According to r²SCAN+rVV10, C49H26 (P1) has a C–H nearest-neighbor distance of 1.08 Å and a shortest C–C distance of 1.21 Å.

According to r²SCAN, Be4OsSi (F-43m) has a shortest Be–Be distance of 2.12 Å, a Be–Si nearest-neighbor distance of 2.49 Å and an Os–Be nearest-neighbor distance of 2.49 Å.

At the r²SCAN+rVV10 level, AsI4Na (C2/c) shows an As–I nearest-neighbor distance of 2.66 Å and a Na–I nearest-neighbor distance of 3.11 Å.

According to r²SCAN, Cs3SbF6 (R3) has a Sb–F nearest-neighbor distance of 2.04 Å and a Cs–F nearest-neighbor distance of 2.90 Å.

According to r²SCAN, Al5Ba4GaSr (P-6m2) has a shortest Al–Al distance of 2.71 Å, a Ba–Al nearest-neighbor distance of 3.48 Å and a Sr–Ga nearest-neighbor distance of 3.48 Å.

According to r²SCAN, MnZr8 (I4/mmm) has a shortest Zr–Zr distance of 3.13 Å and a Zr–Mn nearest-neighbor distance of 3.14 Å.

At the r²SCAN level, C3Sc4W2Zn3 (C2/c) shows a W–C nearest-neighbor distance of 2.03 Å, a Sc–C nearest-neighbor distance of 2.28 Å and a shortest Zn–Zn distance of 2.51 Å.

At the r²SCAN level, AuCaGa2Pd (I-4m2) shows a shortest Ga–Ga distance of 2.52 Å, an Au–Ga nearest-neighbor distance of 2.54 Å, a Pd–Ga nearest-neighbor distance of 2.54 Å and a Ca–Pd nearest-neighbor distance of 3.34 Å.

According to r²SCAN, Al9Ni3Y (R32) has a Ni–Al nearest-neighbor distance of 2.31 Å and an Y–Al nearest-neighbor distance of 2.98 Å.

According to r²SCAN+rVV10, C14H14CdN4O4 (Iba2) has a N–H nearest-neighbor distance of 1.01 Å, a C–H nearest-neighbor distance of 1.08 Å, a C–O nearest-neighbor distance of 1.26 Å, a C–N nearest-neighbor distance of 1.34 Å, an O–N nearest-neighbor distance of 1.37 Å and a shortest C–C distance of 1.38 Å.

At the r²SCAN level, BNi (Pnma) shows a shortest B–B distance of 1.78 Å and a Ni–B nearest-neighbor distance of 2.12 Å.

According to r²SCAN+U+rVV10, Br4NaTi (P2/m) has a Ti–Br nearest-neighbor distance of 2.54 Å and a Na–Br nearest-neighbor distance of 2.89 Å.

At the r²SCAN+rVV10 level, C10H12N4OS (P-1) shows a H–N nearest-neighbor distance of 1.02 Å, a C–H nearest-neighbor distance of 1.08 Å, a C–N nearest-neighbor distance of 1.30 Å, a C–O nearest-neighbor distance of 1.36 Å, a shortest C–C distance of 1.38 Å and a C–S nearest-neighbor distance of 1.68 Å.

At the r²SCAN+rVV10 level, AuKTe3Zr (P2_1/m) shows an Au–Te nearest-neighbor distance of 2.71 Å, a Zr–Te nearest-neighbor distance of 2.84 Å and a K–Te nearest-neighbor distance of 3.46 Å.

According to r²SCAN, Ag2LaSn2Y (P3m1) has an Ag–Sn nearest-neighbor distance of 2.79 Å, an Y–Ag nearest-neighbor distance of 3.07 Å and a La–Ag nearest-neighbor distance of 3.27 Å.

According to r²SCAN+rVV10, CsCu2Se4Ta (Ama2) has a Ta–Se nearest-neighbor distance of 2.40 Å, a Cu–Se nearest-neighbor distance of 2.43 Å and a Cs–Se nearest-neighbor distance of 3.61 Å.

According to r²SCAN, F6OsTl2 (P-3m1) has an Os–F nearest-neighbor distance of 1.95 Å and a Tl–F nearest-neighbor distance of 2.93 Å.

At the r²SCAN level, La2Ru3Si (R-3m) shows a Ru–Si nearest-neighbor distance of 2.56 Å and a La–Ru nearest-neighbor distance of 2.87 Å.

At the r²SCAN+U level, Ac4Ga3NiO12 (I4/mmm) shows a Ni–O nearest-neighbor distance of 1.89 Å, a Ga–O nearest-neighbor distance of 1.95 Å and an Ac–O nearest-neighbor distance of 2.78 Å.

At the r²SCAN level, La4Co2Cu (Cmcm) shows a La–Co nearest-neighbor distance of 2.64 Å and a La–Cu nearest-neighbor distance of 3.09 Å.

At the r²SCAN level, Sr2Cu3ZnGe4 (P-4m2) shows a Cu–Ge nearest-neighbor distance of 2.48 Å, a Zn–Ge nearest-neighbor distance of 2.54 Å and a Sr–Ge nearest-neighbor distance of 3.23 Å.

At the r²SCAN level, SSeTc (F-43m) shows a Tc–S nearest-neighbor distance of 2.30 Å and a Tc–Se nearest-neighbor distance of 2.63 Å.

According to r²SCAN+rVV10, CsSe2Th (P6_3/mmc) has a Th–Se nearest-neighbor distance of 2.98 Å and a Cs–Se nearest-neighbor distance of 3.54 Å.

According to r²SCAN, CaLa2Sn9 (P4/mmm) has a Ca–Sn nearest-neighbor distance of 3.33 Å, a shortest Sn–Sn distance of 3.33 Å and a La–Sn nearest-neighbor distance of 3.38 Å.

At the r²SCAN+rVV10 level, KEuBr3 (Cmcm) shows a Eu–Br nearest-neighbor distance of 2.97 Å and a K–Br nearest-neighbor distance of 3.23 Å.

According to r²SCAN, CoPt2Zn (P4/mmm) has a Co–Pt nearest-neighbor distance of 2.65 Å and a Pt–Zn nearest-neighbor distance of 2.67 Å.

At the r²SCAN level, Li3Pt2Si (I41/amd) shows a Li–Pt nearest-neighbor distance of 2.47 Å, a Pt–Si nearest-neighbor distance of 2.47 Å and a shortest Li–Li distance of 2.57 Å.

At the r²SCAN level, TbOsB2 (Pnma) shows a shortest B–B distance of 1.78 Å, an Os–B nearest-neighbor distance of 2.23 Å and a Tb–B nearest-neighbor distance of 2.62 Å.

At the r²SCAN+rVV10 level, Br5Cs2OTc (I4mm) shows a Tc–O nearest-neighbor distance of 1.65 Å, a Tc–Br nearest-neighbor distance of 2.54 Å and a Cs–Br nearest-neighbor distance of 3.70 Å.

According to r²SCAN, La2InGe (P21/m) has an In–Ge nearest-neighbor distance of 2.81 Å and a La–Ge nearest-neighbor distance of 3.22 Å.

According to r²SCAN, Rb2MgH3F (Immm) has a Mg–H nearest-neighbor distance of 1.98 Å, a Mg–F nearest-neighbor distance of 2.07 Å and a Rb–F nearest-neighbor distance of 2.89 Å.

At the r²SCAN level, YIr12B6 (R-3m) shows an Ir–B nearest-neighbor distance of 2.21 Å and an Y–Ir nearest-neighbor distance of 3.27 Å.